Computed values

Calculations on the Li-Cl pair (Li_Zn–Cl_O) in ZnO with PBE0 (remark: Li_Zn probably holds its hole too weakly here) yield a binding energy (positive if they attract) (Cl_O(+1) + Li_Zn(-1) → Cl_O–Li_Zn(0)) of 0.91 eV.